Calculated properties

Compound; Functional; Calculated band gap Eg [eV]; expt.
NaCl-type SrS; r²SCANh; 3.4; band gap = 4.1 eV (298 K)